First-principles data

With r2SCAN on HSE06 geometries, we obtain for Li incorporated on the Al sublattice next to a N monovacancy in wurtzite AlN (No. 186) (charge -2, spin 1/2, about Cs symmetry, nucleus: N with 4 Al at 1.86 to 1.94 Å, 4.79 Å from the atom with the most spin, mean of 2 alike) an e²Qq/h (¹⁴N) of 0.14 MHz and an integrated spin magnetization in the atom's Voronoi volume of 0.051 electrons.